Simulation summary

Zn3MgLa4 (Pmmm)
functional: r2SCAN meta-GGA
reflectance (450 nm): 61 %
reflectance (550 nm): 63 %
reflectance (633 nm): 59 %
reflectance (650 nm): 58 %

AuPt2Mg3Y3 (P-62m)
functional: r2SCAN meta-GGA
interband ε2 (0.5 eV): 78
interband ε2 (0.75 eV): 52
interband ε2 (1 eV): 40
interband ε2 (1.25 eV): 26
interband ε2 (1.5 eV): 14
interband ε2 (2 eV): 20

NiGeIrO6 (P-31c)
functional: HSE06 hybrid DFT
calculated band gap: 1.4 eV

AlRe3Sc2 (P6_3/mmc)
functional: r2SCAN meta-GGA
unscreened plasma energy of free electrons: 4.40 eV
least unscreened plasma energy over polarisations: 3.58 eV
lowest plasmon: 19.48 eV
sunlight absorbed by an opaque piece: 42 %
daylight through a 10 nm film: 15 %
width of hyperbolic range: 0.00 eV

Cu2RbH3 (Cmcm)
functional: r2SCAN meta-GGA
energy above hull: 37 meV/atom
cohesive energy: 2.68 eV/atom
density: 3.80 g/cm³

Na2CdTiO4 (I-4)
functional: r2SCAN meta-GGA
volume: 15 Å³ per atom

SnPbSr2Li4 (Pmm2)
functional: r2SCAN meta-GGA
reflectance (450 nm): 54 %
reflectance (550 nm): 54 %
reflectance (633 nm): 56 %
reflectance (650 nm): 55 %

C14H14ClN3O (P-1)
functional: r²SCAN+rVV10
electrons per atom (filled shells, C 2p): 2.7
band centre from the valence band top (filled shells, C 2p): -5.12 eV
electrons per atom (filled shells, H 1s): 0.6
band centre from the valence band top (filled shells, H 1s): -6.38 eV
electrons per atom (filled shells, O 2p): 4.7
band centre from the valence band top (filled shells, O 2p): -5.19 eV

La2(C4O4)(SO4)2·4H2O (P2_1/c)
functional: r²SCAN+rVV10
quadrupole coupling size (S): 2.45 MHz
highest NQR line (S): 1.23 MHz

YBaNaCl6 (P-31c)
functional: r²SCAN+rVV10 shifted to the HSE06 gap
refractive index at long wavelengths: 1.66
electronic permittivity: 2.75
refractive index at 589 nm: 1.68
birefringence at long wavelengths: 0.005
birefringence at 589 nm: 0.005
Abbe number: 43

ScRh5 (Cmmm)
functional: r2SCAN meta-GGA
shear modulus: 113 GPa
Young's modulus: 290 GPa
Poisson ratio: 0.28
density: 10.7 g/cm³
hydrostatic bulk modulus: 224 GPa
universal anisotropy index: 0.36

RuLiO2 (Pnnm)
functional: r2SCAN meta-GGA
interband ε2 (3 eV): 5.2
interband ε2 (5 eV): 2.9